DFT results

When CdV2O6 (C2/m) is measured, the density is 4280 kg/m³.
Task: estimate the r2SCAN result for cadmium vanadium oxide (CdV₂O₆) (P3̄1m, trigonal).
Answer: calculated density 5.090 g/cm^3, average nearest-neighbour interatomic distance 1.914 Å, a-axis length 4.928 Å, c lattice constant 4.813 Å and mean Cd-site bond distance (CN = 6) 2.297 Å

Q: What does PBEsol give for AlIn₅N₃Sb₃ (Amm2, orthorhombic)?
A: The calculated density is 6.860 g/cm^3, the average nearest-neighbour interatomic distance is 2.331 Å, the a-axis length is 15.71 Å, the lattice constant b is 5.301 Å, the c lattice constant is 5.862 Å and the mean N-site bond distance (CN = 6) is 2.505 Å.

Q: What does r2SCAN give for ordered ZnSn₀.₇₅Si₀.₂₅As₂ (C2, monoclinic)?
A: The calculated density is 5.301 g/cm^3, the average nearest-neighbour interatomic distance is 2.439 Å, the a-axis length is 8.200 Å, the lattice constant b is 11.59 Å, the c lattice constant is 8.209 Å and the lattice parameter β (conventional cell) is 90.11 °.

Task: estimate the rev-vdW-DF2 result for In₂S₂Se (R3̄m, rhombohedral).
Answer: calculated density 5.278 g/cm^3, average nearest-neighbour interatomic distance 2.628 Å, a-axis length 3.884 Å, c lattice constant 26.92 Å and mean In-site bond distance (CN = 6) 2.743 Å